Formula	Space group	Case	Theory	Remark	Formation energy [eV]
RuCuAl$_2$	P4/mmm	neutral ruthenium antisite on the copper site, 32-atom supercell, elemental reference states	PET-MAD-S 1.6 (machine-learned potential)	-	-1.01
Ti$_7$NiSi$_8$	Cm	neutral silicon monovacancy (site 6 of 6), 32-atom supercell, elemental reference states	PW91	doubtful: it includes the strain energy of another functional's geometry	2.10
ZnSnAsSb	R3m	neutral arsenic monovacancy, 28-atom supercell, elemental reference states	SevenNet-l3i5 (machine-learned potential)	-	0.99
In4PAsSb2	R3m	neutral In-on-Sb antisite (site 1 of 2), 32-atom cell, from the pure elements	PBE	doubtful: it includes the strain energy of another functional's geometry	1.00
TiNbRu$_4$Al$_2$	R$\bar{3}$m	neutral niobium antisite on the aluminum site, 32-atom supercell, elemental reference states	PET-OMat-S (machine-learned potential)	-	0.56
AgBiS$_2$	R$\bar{3}$m	neutral sulfur monovacancy, 28-atom supercell, elemental reference states	PBE+D3(BJ)	doubtful: it includes the strain energy of another functional's geometry	1.99
Ge3Si7	Cm	neutral Cu interstitial, 30-atom cell, Si-rich	PBE	doubtful: it includes the strain energy of another functional's geometry	1.59
Ti$_3$TaAl$_8$	Imm2	neutral aluminum monovacancy (site 4 of 8), 24-atom supercell, elemental reference states	MS2	doubtful: it includes the strain energy of another functional's geometry	2.35
BiTe	P$\bar{3}$m1	neutral boron interstitial defect, Bi-rich environment, 36 atoms per supercell	LDA	doubtful: it includes the strain energy of another functional's geometry	3.15
CdHgSe2	P-4m2	neutral Hg-on-Cd antisite, 32-atom cell, from the pure elements	r²SCAN	doubtful: it includes the strain energy of another functional's geometry	1.04
C14 ZrAl$_2$	P6$_3$/mmc	neutral aluminum antisite on the zirconium site, Al-rich environment, 36 atoms per supercell	SCAN	doubtful: it includes the strain energy of another functional's geometry	0.45
Bi4S3Te3	P-1	neutral Bi-on-Te antisite (6-fold site), 30-atom cell, from the pure elements	PBE+D3(BJ)	-	1.40